Q: What does a collision-limit estimate on ωB97M-V//PBE0-D3(BJ) give for the gas-phase reaction GeH3(OEt) → GeH3 + OEt (remark: not checked against measurements)?
A: The log10 k∞ (s⁻¹), upper bound, 200 °C is -20.1, the log10 k∞ (s⁻¹), upper bound, 300 °C is -13.3 and the log10 k∞ (s⁻¹), upper bound, 400 °C is -8.5.

Q: What does ωB97M-V//ωB97X-D3(BJ) give for loss of neutral CF₃ from W(CF₃)Cl₅⁻ to form WCl₅⁻ in the gas phase (remark: not checked against measurements; far from the other functionals)?
A: The dissociation energy at 0 K is 1.71 eV.

Q: What does PBE0-D3(BJ)//ωB97X-D3(BJ) give for the gas-phase ion-pair process e⁻ + SnH₃(SH) → SnH₃⁺ + SH⁻ + e⁻ (remark: not checked against measurements)?
A: The thermodynamic threshold energy at 0 K is 8.51 eV.

Q: What does optB88-vdW//r²SCAN+rVV10 give for the reaction [C4H9S]* + MoO2Cl2 → Cl* + [C4H9S]MoO2Cl at a full inhibitor layer of butanethiol (bound by BuSH → C4H9S* + ½ H2; 6.1 per nm²) on bare Co(0001) surface (1.47 nm² cell) (remark: not checked against measurements; the separated products may be too high)?
A: The reaction energy including product desorption, relative to the separated reactants is 1.53 eV.

Q: What does HSE06 ΔSCF on r²SCAN geometries give for Ag in an interstitial position in monoclinic HfO₂ [P2₁/c] (charge +1, atom: Ag with 6 O at 2.13 to 2.64 Å and 3 Hf at 2.57 to 2.84 Å, part of the defect) (remark: such values missed their lab check, which had only other elements)?
A: The Ag 3d core-level binding energy shift relative to substitutional Ag on the Hf site in charge state -3 is 3.60 eV.

Task: estimate the LAK on r²SCAN geometries result for an In atom (neighbours O at 2.14, 2.14, 2.15, 2.17 and 2.25 Å; nearest metal In at 3.19 Å; 4.31 Å from the defect) at an O vacancy holding one H (charge 0; as H on metal; the missing O was bonded to 1 In, 1 Ga and 1 Zn; nearest metals Ga at 1.8 Å, In at 2.0 Å, Zn at 2.5 Å, Zn at 2.8 Å and Ga at 3.6 Å) in amorphous InGaZnO₄ (remark: not checked against measurements; a learned potential made the glass; it may ionize in a larger cell; the isotropic part lacks core polarization; this form is never the stable one in HSE06).
Answer: ¹¹⁵In isotropic hyperfine coupling constant 69.0 MHz, principal value of A(¹¹⁵In) with the smallest magnitude 68.0 MHz, principal value of A(¹¹⁵In) with the second-largest magnitude 68.0 MHz and largest-magnitude principal value of the ¹¹⁵In hyperfine tensor 71.0 MHz

Task: estimate the ωB97X-D3(BJ) result for gaseous styrene.
Answer: ZPE 3.671 eV

Task: estimate the PBEsol on r²SCAN geometries result for an extra Ni atom in hydrogenated amorphous silicon nitride (SiN:H) with 20% H (mean over cells' lowest sites) (remark: not checked against measurements; the glass is a bond-switching model).
Answer: (+/0) level relative to the valence band maximum 1.06 eV

Q: What does ωB97M-V//PBE0-D3(BJ) give for the gas-phase reaction Sc(N(CH3)2)3 → Sc(CH3NCH2)(N(CH3)2) + HN(CH3)2 (remark: not checked against measurements)?
A: The heat of reaction, ΔH, at 298 K is 245.0 kJ mol⁻¹.

Task: estimate the harmonic transition-state theory on optB88-vdW//rev-vdW-DF2 result for Al(C₂H₅)₂Cl* → Al(C₂H₅)Cl* + C₂H₅* on Al/Ni-terminated NiAl(110) (remark: the same calculation in rev-vdW-DF2 missed its lab check on barriers).
Answer: log10 of the forward rate coefficient in s⁻¹ at 200 °C 9.3, log10 of the forward rate coefficient in s⁻¹ at 300 °C 9.8, log10 of the forward rate coefficient in s⁻¹ at 400 °C 10.2, log10 of the reverse rate coefficient in s⁻¹ per surface site at 300 °C, for unit coverages of the reacting species 10.4 and log10 of the probability of reaction per surface impingement from the gas at 300 °C 0.0

Q: What does r²SCAN+rVV10 give for a neutral P atom on Si's site in Cl-covered Si(001)-2×1 (2.36 nm² cell)?
A: The average phosphorus–host bond length in the first atomic layer of the surface is 2.30 angstrom, the bond length averaged over all bonds from a second-atomic-layer P atom to the host lattice is 2.33 angstrom, the mean length of the P atom's bonds to the host (in the third atomic layer (between the dimer rows)) is 2.37 Å, the mean length of the P atom's bonds to the host (in the third atomic layer (under a dimer row)) is 2.32 Å, the mean length of the P atom's bonds to the host (in the fourth atomic layer (between the dimer rows)) is 2.37 Å and the mean length of the P atom's bonds to the host (in the fourth atomic layer (under a dimer row)) is 2.33 Å.

Q: What does HSE06 ΔSCF on r²SCAN geometries give for the H-Al pair (Hᵢ–Al_Ge) in Ge (at the measured lattice, charge 0, atom: Ge with 1 H at 1.59 Å and 3 Ge at 2.43 to 2.44 Å, 1.6 Å from the defect) (remark: such values missed their lab check; one k-point can split like atoms by about 0.3 eV)?
A: The binding-energy shift of the Ge 2p photoemission peak from its position in the defect-free material is 0.46 eV.

Q: What does DFT-PBEsol give for a 3-atom W cluster on TiN(111), with a full layer of NH in the places of the next N (lowest form found, unreacted with the surface) (remark: the same calculation in r2SCAN+rVV10 missed its lab check; rests on an intact structure that is metastable against reacting with the surface; an idealized termination)?
A: The binding energy per atom relative to isolated adatoms (positive = bound) is 0.46 eV, the detachment energy of one atom to an isolated adatom is 0.72 eV, the excess energy per atom relative to the bulk metal is 3.20 eV and the average energy per atom needed to remove all atoms of the cluster from the surface to vacuum as free atoms is 5.95 eV.

Q: What does RPBE ΔSCF on r²SCAN+rVV10 geometries give for a C atom (bonded to 3 H and C) of intact adsorbed butanal on pristine Ru(0001) (coverage 0.99 per nm²) (remark: its lab check passed, but had no case like this; the hole is probably overscreened in this small cell; a charge-transfer final state, so the main line may lie higher)?
A: The C 1s core-level binding energy relative to EF (calibrated against one experimental peak) is 284.98 eV.

Task: estimate the ωB97X-D3(BJ) result for the transition state of the gas-phase reaction MoO2Br2 + Si(OH)(NH2)3 → MoO2(OSi(NH2)3)Br + HBr (singlet path; second reactant: a molecular model of a silanol on nitride; surface modeled: silicon nitride) (remark: another of the model's groups binds in the highest saddle, which may lie too low).
Answer: Mo-Br distance (breaking bond) 3.41 angstrom, MBO of the breaking Mo–Br bond 0.20, H-O distance (breaking bond) 1.34 angstrom, MBO of the breaking H–O bond 0.25, r_Mo–O (forming bond) 2.10 angstrom and Mayer bond order of the forming Mo-O bond 0.53

Task: estimate the PBEsol (partly with r²SCAN force constants) + T-matrix and Boltzmann transport result for a Ba dopant on a Si site in 4H-SiC [P6₃mc] (4H polytype, quasi-cubic (k) Si site, charge -2, no free-carrier scattering, 1e20 defects/cm³, averaged over directions) (remark: the same calculation in r2SCAN missed its lab check on dopants that give free carriers; the defect's scattering is probably a little low; from a small supercell, whose images affect the defect strongly).
Answer: κ_lat at 300 K with the defect modeled as a pure force-constant perturbation 165 W m⁻¹ K⁻¹

Task: estimate the r²SCAN+rVV10 result for NH₃/WC(0001) (W-terminated, clean) (coverage 1.14 per nm², intact) (remark: this method missed its lab check).
Answer: adsorption energy, negative when adsorption is favourable -1.33 eV

Q: What does RPBE//rev-vdW-DF2 give for the reaction CuCl* + Zn* → ZnCl* + Cu* on Cu(111) (remark: this method puts whole depositions too far uphill)?
A: The reaction energy E_rxn, non-interacting separate adsorbates is -0.47 eV.

Task: estimate the DFT-r2SCAN result for the fcc copper (111) junction with a 15-atomic-plane Ta-terminated rock-salt TaN(111) liner (listed from the bottom up, matched at 13:9:13 surface cells, strained by up to 1.5%, each crystal's close-packed rows turned from the last one's by 14° then 14°, the two leads twinned) (remark: this method missed its lab check; an idealized interface).
Answer: W_adh (TaN/upper Cu) 4.04 J/m^2

Task: estimate the r²SCAN+rVV10 result for H2 adsorbed on a full inhibitor layer of isopropanol (bound by iPrOH + OH* → C3H7O* + H2O; 3.6 per nm²) on amorphous Al₂O₃ with 7.2 OH/nm² (1.11 nm² cell) (remark: one patch of a glass that a learned potential made; the slab has a lower form).
Answer: difference in cell dipole moment, after minus before adsorption (positive if its positive end points outward) 0.01 e Å, zero-point energy correction to the adsorption energy 0.09 eV and ΔS_ads^harm at 250 °C, 1 bar -97 J/(mol K)

Task: estimate the transition-state theory on HSE06-D3(BJ)//r²SCAN+rVV10 result for the reaction O-GaEt2* + H2O + H2O → O-GaEt(OH)* + C2H6 + H2O (co-reactant's ligand exchange; following O-H* + GaEt3 → O-GaEt2* + C2H6; the grafted Ga is bonded to one O and one OH of the surface) on alpha-cristobalite SiO₂ (101) surface, single silanol coverage 4.9 /nm² (1.63 nm² cell) (remark: r2SCAN+rVV10 missed its lab check on barriers).
Answer: log10 of the rate coefficient in s⁻¹ for crossing the barrier out of the adsorbed state at 100 °C -1.6, log10 of the rate coefficient in s⁻¹ for crossing the barrier out of the adsorbed state at 200 °C 1.3, log10 of the rate coefficient in s⁻¹ for crossing the barrier out of the adsorbed state at 300 °C 3.2 and log10 of the rate coefficient in s⁻¹ for crossing the barrier out of the adsorbed state at 400 °C 4.6

Task: estimate the DFT-HSE06 result for the vacancy-B pair (V_Al–B_Al) in AlN (charge -2, spin 1/2, about C1 symmetry, nucleus: N with 4 Al at 1.88 to 1.90 Å, 2.91 Å from the atom with the most spin).
Answer: ¹⁴N principal hyperfine coupling constant (smallest in magnitude) 1.24 MHz, ¹⁴N HFC principal value Aii (second largest in magnitude) 1.25 MHz, principal ¹⁴N hyperfine coupling constant of largest magnitude 5.43 MHz and core-polarization contribution to the ¹⁴N isotropic hyperfine coupling constant -1.20 MHz

Task: estimate the scalar-relativistic r²SCAN result for the Kr + Sb system (two neutral atoms in free space) (lowest electronic state found, spin-unrestricted).
Answer: spin-squared expectation value ⟨S²⟩ at 2.2 Å 0.76, spin-squared expectation value ⟨S²⟩ at 2.4 Å 0.76, spin-squared expectation value ⟨S²⟩ at 2.6 Å 3.75, spin-squared expectation value ⟨S²⟩ at 2.8 Å 3.75, spin-squared expectation value ⟨S²⟩ at 3 Å 3.75 and spin-squared expectation value ⟨S²⟩ at 3.25 Å 3.75

Q: What does one-shot HSE06 on r²SCAN+rVV10 orbitals and geometries give for a free-standing rutile (P42/mnm) GeO₂(101) slab with 6 cation layers (2×1 cell, with 5 H2O taken up on each face per 46 Å² cell) (remark: not checked against measurements; some molecules are loosely bound and turn easily; sensitive to the arrangement of H)?
A: The ionization energy shift with respect to the bare film (referenced to the bulk band edge, average of both faces) is -0.80 eV.

Q: What does r²SCAN+rVV10 give for SiH₃(NiPr₂) on the (0001) face of hydroxylated hexagonal La₂O₃ with 10.0 OH/nm² (coverage 0.83 per nm², intact) (remark: not checked against measurements; one of several forms of this termination; the surface is metastable, as it has a lower form)?
A: The adsorption energy, negative when adsorption is favourable is -1.02 eV.

Q: What does RPBE give for Sn segregant at the coincidence interface between Cu(111) and β-Si₃N₄(0001) (one solute atom per 0.50 nm², matched at 9:1 surface cells, rotated by 0°, Si3N4 strained by -0.3% and -0.3%) (remark: not checked against measurements; an idealized interface, with no sites tried inside the Si3N4)?
A: The min E_seg vs. substitutional solute in bulk Cu (E_seg < 0: segregation favored) is -0.45 eV.

Q: What does rev-vdW-DF2 give for the elementary step MoOCl₃* + Al* → MoOCl₂* + AlCl* on Mo(110) (remark: this method missed its lab check; the saddle is mainly another motion than the bond's breaking; further bonds break past the saddle)?
A: The transition-state energy relative to the separately adsorbed reactants is 0.48 eV.

Task: estimate the PBEsol at r²SCAN's lattice result for the H-F pair (Hᵢ–Fᵢ) in bixbyite In₂O₃ [Ia3̄] (charge 0, C1 symmetry, local vibrational mode: the 2nd highest of 6, a bend or wag of H across its bond to O).
Answer: harmonic vibrational frequency 950 cm-1

Task: estimate the r²SCAN+rVV10 result for monoclinic (P21/c) HfO2 with Sc on 6.25% of the cation sites and compensating vacancies on 1.56% of the O sites (stress-free, one quasi-random Hf30Sc2O63 cell).
Answer: orientationally averaged static dielectric constant, clamped cell 17.1, lowest principal static dielectric constant at constant strain 14.3, intermediate principal value of the clamped static dielectric tensor 17.7 and highest principal component of the static clamped-strain permittivity 19.1

Task: estimate the PBE0-D3(BJ)//ωB97X-D3(BJ) result for gaseous AlH(OMe) (name: hydrido(methoxo)aluminium) (remark: not checked against measurements).
Answer: first vertical ionization energy 7.80 eV, adiabatic ionization potential 6.96 eV, vertical electron affinity 0.68 eV, adiabatic EA 1.06 eV and anion VDE 1.37 eV

Q: What does DD-RSH-CAM give for an In dopant on a Si site in tetragonal GeSi₃ [P4̄m2] (an ordered alloy, on the 2g site with 2 Si + 2 Ge neighbours at a mean 2.38 Å) (remark: may be too deep; this method missed its lab check)?
A: The (0/-) level relative to the valence band maximum is 0.21 eV and the (0/-) level's depth below the conduction band minimum is 0.68 eV.

Q: What does harmonic transition-state theory on RPBE//rev-vdW-DF2 give for CHCH(C)O(a) → CHCHO(a) + C(a) on the iridium (211) surface?
A: The log10 of the forward rate coefficient in s⁻¹ at 200 °C is 7.2, the log10 of the forward rate coefficient in s⁻¹ at 300 °C is 8.3, the log10 of the forward rate coefficient in s⁻¹ at 400 °C is 9.0 and the log10 of the reverse rate coefficient in s⁻¹ per surface site at 300 °C, for unit coverages of the reacting species is -0.7.